According to PBEsol, Sr2CoAuP2 in P-6m2 (remark: doubtful) has a net magnetic moment μ of 0.20 Bohr magnetons per atom.

According to r²SCAN, cubic Cd8Pt3Cu in Pm-3m, no. 221 has a calculated electronic band gap of 0.00 eV.

At the PET-OMAD-S (machine-learned potential) level, tetragonal Al4Ti2Zr in I4/mmm, no. 139 shows a min. optical phonon freq. at Γ (imag. as negative) of 133.5 1/cm.

At the HSE06 level, trigonal Ga3NPSb in P3m1, no. 156 (under 6 GPa) (remark: doubtful) shows an average DOS within approximately ±0.2 eV of the Fermi level of 0.078 states/eV per atom.

According to HSE06, tetragonal ordered CsSr0.5Ca0.5IBr2 in I4/mmm, no. 139 has a min. optical phonon freq. at Γ (imag. as negative) of -29.30 1/cm.

At the r2SCAN+rVV10 level, TiMoNi in I4mm shows a calculated electronic band gap of 0.00 eV.

According to HSE06, BaCaSi4 in I-4m2 has a calculated electronic band gap of 0.00 eV.

According to HSE06, tetragonal Cr2SrC2 in I4/mmm, no. 139 ((001) biaxial strain, ε = +0.5%) (remark: without LO-TO splitting) has a maximum zone-center phonon frequency (no LO-TO splitting) of 577 1/cm.

At the AM05 level, Cr2Ni in Fd-3m (on the lattice of Cr2Ir) shows a net magnetic moment μ of 0.00 Bohr magnetons per atom.

According to HSE06, monoclinic In3MgSr2 in Cm, no. 8 has an average DOS within approximately ±0.2 eV of the Fermi level of 0.338 states/eV per atom.

At the r²SCAN level, LaRhF6 in R-3 (remark: without LO-TO splitting) shows a maximum zone-center phonon frequency (no LO-TO splitting) of 576 1/cm.

According to SevenNet-0 (machine-learned potential), Mo3WN2 in Pmm2 has a mean atomic volume of 12.3 Å³ per atom.